Ta- and N-doped o-HfO₂ (Pca2₁), Ta on 6.25% of cation sites and N on 3.12% of anion sites, zero stress, single Hf₃₀Ta₂O₆₂N₂ SQS cell, homogeneous polarization switching with polar and spacer layers interchanged by r2SCAN+rVV10 (remark: not checked against measurements) → energy barrier for polarization reversal 82.8 meV per formula unit, ΔE(reversed − initial), same dopant site occupancy 8.4 meV per formula unit, P_s = ΔP/2 along the c axis 54.8 μC/cm2